ordered Ga₀.₂₅Al₁.₇₅O₃ in R3̄ was studied in r²SCAN, where its theoretical VBM–CBM gap equals 6.36 eV. Within HSE06, a substitutionally disordered alloy of YV₀.₁₂₅Al₀.₈₇₅O₃ in Pnma is found to have a theoretical VBM–CBM gap of 3.09 eV. Within HSE06, a substitutionally disordered alloy of Fe₀.₅Zn₀.₅Ta₂O₆ in P4₂/mnm is found to have a theoretical VBM–CBM gap of 2.64 eV. A substitutionally disordered alloy of (Lu₀.₆₅In₀.₃₅)₂Si₂O₇ in C2/m was studied in HSE06, where its theoretical VBM–CBM gap equals 5.53 eV. Within r²SCAN, CuIr₂O₆ in P4₂/mnm is found to have a theoretical VBM–CBM gap of 0.00 eV. A substitutionally disordered alloy of Bi₂Te₂.₆₆₇Se₀.₃₃₃ in R3̄m was studied in HSE06, where its theoretical VBM–CBM gap equals 0.80 eV. Within HSE06, a random alloy of Ni0.875Mg0.125MoO4 in P2/c is found to have a theoretical VBM–CBM gap of 3.32 eV. A substitutionally disordered alloy of Al₀.₂₅Sc₀.₇₅F₃ in R3̄c was studied in HSE06, where its theoretical VBM–CBM gap equals 8.90 eV. Within HSE06, a substitutionally disordered alloy of Hf₀.₇₆₂W₀.₂₃₈Se₂ in P3̄m1 is found to have a theoretical VBM–CBM gap of 0.46 eV. Within r²SCAN, β-Zn₂P₂O₇ in C2/m is found to have a theoretical VBM–CBM gap of 4.56 eV. A random alloy of GaP0.364As0.636 in F-43m was studied in HSE06, where its theoretical VBM–CBM gap equals 1.84 eV. Experiment gives AlN (4H, P63mc) a band gap of 5.9 eV (film, 298 K, approximate value, epitaxial layer on 4H-SiC, reflectance spectra). 4H-AlN was studied in r²SCAN, where its theoretical VBM–CBM gap equals 4.67 eV.